Computed values

Calculations on the gas-phase dissociative ionization e⁻ + ZnH(OMe) → ZnH⁺ + OCH3 + 2 e⁻ with ωB97M-V//ωB97X-D3(BJ) (remark: not checked against measurements) yield a thermodynamic threshold energy at 0 K of 11.46 eV. Calculations on the gas-phase dissociative electron attachment e⁻ + NCl2Br → NClBr + Cl⁻ with CCSD(T)//ωB97X-D3(BJ) (remark: not checked against measurements) yield a thermodynamic threshold energy at 0 K of -2.00 eV. With r²SCAN-D4//ωB97X-D3(BJ), we obtain for the fragmentation of gaseous TaO(NH₂)₃ into TaO(NH₂)₂ and NH₂⁻ upon electron capture (remark: not checked against measurements) a thermodynamic threshold energy at 0 K of 3.77 eV. Calculations on the gas-phase electron-impact dissociative ionization ZrO₂ + e⁻ → O⁺ + ZrO + 2e⁻ with ωB97M-V//ωB97X-D3(BJ) (remark: not checked against measurements; a ground state's spin is unsure; spin-contaminated) yield a thermodynamic threshold energy at 0 K of 20.18 eV. With ωB97M-V//ωB97X-D3(BJ), we obtain for the gas-phase dissociative electron attachment e⁻ + Rh(allyl)2 → Rh(allyl) + allyl⁻ (remark: not checked against measurements) a thermodynamic threshold energy at 0 K of 2.01 eV. With CCSD(T)//ωB97X-D3(BJ), we obtain for the gas-phase ion-pair formation e⁻ + SiMeI3 → SiMeI2⁺ + I⁻ + e⁻ (remark: not checked against measurements) a thermodynamic threshold energy at 0 K of 7.00 eV. Calculations on dissociative ionization of gaseous W(CO)(NH₃) by electron impact to give W(NH₃) + CO⁺ + 2 e⁻ with CCSD(T)//ωB97X-D3(BJ) (remark: not checked against measurements) yield a thermodynamic threshold energy at 0 K of 15.38 eV. With B2GP-PLYP-D3(BJ)//ωB97X-D3(BJ), we obtain for the electron-induced dipolar dissociation of gaseous Ru(CO)(PF₃) into Ru(CO)⁺ and PF₃⁻ (remark: not checked against measurements; a ground state's spin is unsure) a thermodynamic threshold energy at 0 K of 10.03 eV.